AuAg (Imma, No. 74) | GGA-PBEsol | formation energy -0.06 eV per atom [experiment: Ag0.5Au0.5 (alloy, Fm-3m): formation enthalpy = -0.95 kcal/mol (solid solution)]
Co₂PdSi₂ (P4/mbm, No. 127) | DFT-LDA (remark: doubtful: it includes the strain energy of another functional's geometry) | formation energy -0.65 eV per atom
NaAlSnPbO6 (R3) | SevenNet-0 (machine-learned potential) | formation energy -1.75 eV per atom
Ba₂SiSSe₃ (P2₁/m, No. 11) | r2SCAN+D4 | formation energy -1.76 eV per atom
Li4ZnN2 (R-3m) | PET-OMAD-S+D3(BJ) (machine-learned potential) | formation energy -0.54 eV per atom
La₅FeAg₂ (Pbam, No. 55) | MS-PBEl (remark: doubtful: it includes the strain energy of another functional's geometry) | formation energy -0.09 eV per atom
VPt₈ (I4/mmm, No. 139) | r2SCAN+D3(BJ)-ATM+SOC (remark: doubtful: it includes the strain energy of another functional's geometry) | formation energy -0.27 eV per atom
Ru₂Co₃Al₅ (P4/mmm, No. 123) | HSE06 hybrid DFT (remark: doubtful: it includes the strain energy of another functional's geometry) | formation energy -0.60 eV per atom
PtAgCu₂ (P4/mmm, No. 123) | GGA-PBEsol | formation energy -0.05 eV per atom
Sn₂InSbTe₅ (Cmc2₁, No. 36) | r2SCAN+rVV10 (remark: doubtful: it includes the strain energy of another functional's geometry) | formation energy -0.23 eV per atom
TiPdNiGa (F4̄3m, No. 216) | r2SCAN meta-GGA | formation energy -0.58 eV per atom
ScRh₂Pt (P4/mmm, No. 123) | LDA+SOC (remark: doubtful: it includes the strain energy of another functional's geometry) | formation energy -0.77 eV per atom
Pt2Ni (I4/mmm) | N12 (remark: doubtful: it includes the strain energy of another functional's geometry) | formation energy -0.07 eV per atom
TiMnO₄ (P2/c, No. 13) | HSE06 hybrid DFT (remark: not the ground state) | formation energy -2.38 eV per atom
Ti₂Rh (I4/mmm, No. 139) | HSE06 hybrid DFT (remark: doubtful: it includes the strain energy of another functional's geometry) | formation energy -0.77 eV per atom
Ag₂In (Pnma, No. 62) | HSE06 hybrid DFT (remark: doubtful: it includes the strain energy of another functional's geometry) | formation energy -0.06 eV per atom
Zr₂Mo₂C₃ (R3m, No. 160) | PET-OMAD-S (machine-learned potential) | formation energy -0.44 eV per atom
Sc₂SeS (R3m, No. 160) | r2SCAN meta-GGA | formation energy -2.01 eV per atom
MgHf2C (R-3m) | GGA-PBEsol | formation energy -0.53 eV per atom
Hf₂Zr₃N₄ (P3̄m1, No. 164) | r2SCAN+SOC (remark: doubtful: it includes the strain energy of another functional's geometry) | formation energy -1.73 eV per atom
Te2O3ClF (P1) | SevenNet-0+D3(BJ) (machine-learned potential) | formation energy -1.24 eV per atom
BeCd₄Te₅ (Imm2, No. 44) | SevenNet-l3i5 (machine-learned potential) | formation energy -0.43 eV per atom
Sn₂Ge₇Si₃ (Cm, No. 8) | r2SCAN meta-GGA | formation energy 0.10 eV per atom
HfZrIr₂W₂ (Imm2, No. 44) | MACE-MPA-0 (machine-learned potential) | formation energy -0.52 eV per atom